Computed values

Calculations on MgMoO4 [Cmcm] with MS1 yield a hole effective mass mh* harmonically averaged over directions of 1.370 m_e.
Calculations on VPt₅ [Cmmm] with r²SCAN yield a lowest q = 0 optical phonon frequency ν_opt (minus sign if imaginary) of 92.16 cm^-1.
Calculations on ScZnGaO₄ [Imma] with r²SCAN yield an effective mass of electrons of 0.31 m_e.
With r²SCAN, we obtain for W₄RhAl₅ [P4/m] (on the lattice of Ru4RhAl5) a N(E) within ~0.2 eV of EF of 0.539 states/eV per atom.
Calculations on Ag3ScCl6 [R-3] with PBEsol yield a relative permittivity εr (electronic contribution, averaged over directions) of 4.612, a polarization-averaged long-wavelength refractive index of 2.147 and a double refraction (ne − no) of -0.015.
With rev-vdW-DF2, we obtain for AgHfZn₄ [P6/mmm] a calculated band gap of 0.00 eV.
Calculations on InAuO₂ [P6₃/mmc] with HSE06 yield a lowest q = 0 optical phonon frequency ν_opt (minus sign if imaginary) of 37.05 cm^-1.
With r²SCAN, we obtain for ordered HgSn₀.₅Ge₀.₅As₂ [I4̄] (remark: without LO-TO splitting) an ω_max(Γ) of 249 cm^-1.